Calculated properties

[DFT-r2SCAN] CoRh3Pt12 in P4/mmm: net magnetization = 0.55 Bohr magnetons per atom
[r2SCAN+U+rVV10] Ti2VCl6 in C2/m: net magnetization = 0.00 Bohr magnetons per atom
[DFT-r2SCAN] Ag2 Fe1 Pd5 in I4/mmm, tetragonal: net magnetization = 0.00 Bohr magnetons per atom
[r2SCAN+rVV10] La3MnSe6 in Cmc21: net magnetization = 0.40 Bohr magnetons per atom